Computed values

hexagonal Zr(10-11) on top of orthorhombic SrIn2O4(100) by r2SCAN+rVV10 (remark: this method failed a lab check: work of separation) → separation work 4.56 J/m²
GaAsSb (25% Sb)/In0.125Al0.125Ga0.75As0.8125Sb0.1875 grown on GaAs(001) by HSE06+SOC → CBO (In0.125Al0.125Ga0.75As0.8125Sb0.1875 − GaAs0.75Sb0.25) 0.0165 eV, VBO (GaAs0.75Sb0.25 − In0.125Al0.125Ga0.75As0.8125Sb0.1875) 0.113 eV, calculated Eg(GaAs0.75Sb0.25) 0.941 eV, calculated Eg(In0.125Al0.125Ga0.75As0.8125Sb0.1875) 1.07 eV
TiSi2(021) [Cmcm] on top of cubic HfO2(110) by r2SCAN+rVV10 → shortest film–substrate distance 1.70 angstrom, interface dipole 2.32 eV
Cmcm InI(001) on P63/mmc MoTe2(0001), fit 2 by r2SCAN+rVV10 → separation work 0.287 J/m², shortest film–substrate distance 3.65 angstrom, interface dipole 0.162 eV
tetragonal Sn(101) on top of orthorhombic TaB(010), coincidence cell 4 by r2SCAN+rVV10 → separation work 3.57 J/m², shortest film–substrate distance 2.78 angstrom, contact potential difference 0.0734 eV
Al0.6875Ga0.3125As0.5625P0.4375/AlP on GaP(110) by HSE06+SOC → CBO (AlP − Al0.6875Ga0.3125As0.5625P0.4375) -0.127 eV, VBO (Al0.6875Ga0.3125As0.5625P0.4375 − AlP) 0.672 eV, calculated Eg(Al0.6875Ga0.3125As0.5625P0.4375) 1.65 eV, calculated Eg(AlP) 2.19 eV
hexagonal Ru(10-10) on top of rhombohedral Ni3S2(10-11) by r2SCAN+rVV10 → separation work 3.11 J/m², shortest film–substrate distance 2.29 angstrom, contact potential difference 0.103 eV
MoSe2 monolayer in contact with Zr(0001) by r2SCAN+rVV10 (remark: the sheet didn't stay whole) → work of separation without relaxation 2.43 J/m², interlayer spacing at the contact 1.97 angstrom, contact work function 4.33 eV, sheet-induced vacuum level shift 0.0920 eV
P63/mmc WB2(0001) on R-3m GeSb2Te4(0001) by r2SCAN+rVV10 (remark: this method failed a lab check: work of separation) → separation work 2.51 J/m²
CuOs/Al2O3 gate stack by r2SCAN meta-GGA (remark: a learned potential made the glass; this method failed a lab check: effective work function on HfO₂) → effective work function 4.23 eV
SrPtGa in #198 by r2SCAN meta-GGA → cell volume per atom 25.1 Å^3/atom
tetragonal WB(001) on orthorhombic Ag3PS4(010) by r2SCAN+rVV10 with HSE06 band edges (remark: this method failed a lab check: a barrier's change between two metals on one substrate) → Schottky barrier height for electrons 1.03 eV, Schottky barrier height for holes 1.26 eV